DFT results

Formula, Symmetry, Case, Method, Surface energy [J m⁻²]
Ir8As23S, Pm, (010)-oriented surface, r2SCAN, 1.07